Calculated properties

Tb2BaO4 (Pnma, No. 62) by r2SCAN, quasi-harmonic to first order => mean linear thermal expansion at 300 K by r2SCAN 9.6 10⁻⁶/K, mean linear thermal expansion from 300 to 1000 K by r2SCAN 10.6 10⁻⁶/K, mean Grüneisen parameter at 300 K by r2SCAN 1.55, thermal pressure coefficient at 300 K by r2SCAN 3.48 MPa/K
NiNbB2 (Pnma, No. 62) by r2SCAN, quasi-harmonic to first order => mean linear thermal expansion at 300 K by r2SCAN 6.5 10⁻⁶/K, mean linear thermal expansion from 300 to 1000 K by r2SCAN 8.0 10⁻⁶/K, mean Grüneisen parameter at 300 K by r2SCAN 1.71, thermal pressure coefficient at 300 K by r2SCAN 5.41 MPa/K
AlB2-type TiB2 by r2SCAN, quasi-harmonic to first order => mean linear thermal expansion at 300 K by r2SCAN 5.0 10⁻⁶/K, mean linear thermal expansion from 300 to 1000 K by r2SCAN 7.1 10⁻⁶/K, mean Grüneisen parameter at 300 K by r2SCAN 1.32; vs lab value: linear thermal expansion coefficient 8 10⁻⁶/K
GaBeCo4Si2 (P4/mmm, No. 123) by r2SCAN, quasi-harmonic to first order => mean linear thermal expansion at 300 K by r2SCAN 9.7 10⁻⁶/K, mean linear thermal expansion from 300 to 1000 K by r2SCAN 10.8 10⁻⁶/K, mean Grüneisen parameter at 300 K by r2SCAN 1.82, thermal pressure coefficient at 300 K by r2SCAN 6.35 MPa/K
K4Mg4H3F9 (Pm-3n) by r2SCAN, quasi-harmonic to first order => mean linear thermal expansion at 300 K by r2SCAN 19.1 10⁻⁶/K, mean Grüneisen parameter at 300 K by r2SCAN 1.42, thermal pressure coefficient at 300 K by r2SCAN 3.58 MPa/K
MgLi2Br4 (Pmn21, No. 31) by r2SCAN, quasi-harmonic to first order => mean linear thermal expansion at 300 K by r2SCAN 32.8 10⁻⁶/K, mean Grüneisen parameter at 300 K by r2SCAN 0.80, thermal pressure coefficient at 300 K by r2SCAN 1.05 MPa/K
Li2BiSe2Br (P-3m1) by r2SCAN, quasi-harmonic to first order => mean linear thermal expansion at 300 K by r2SCAN 43.4 10⁻⁶/K, mean Grüneisen parameter at 300 K by r2SCAN 2.56, thermal pressure coefficient at 300 K by r2SCAN 4.34 MPa/K
Ga5Ni (I4/mcm, No. 140) by r2SCAN, quasi-harmonic to first order => mean linear thermal expansion at 300 K by r2SCAN 18.9 10⁻⁶/K, mean Grüneisen parameter at 300 K by r2SCAN 1.94, thermal pressure coefficient at 300 K by r2SCAN 4.90 MPa/K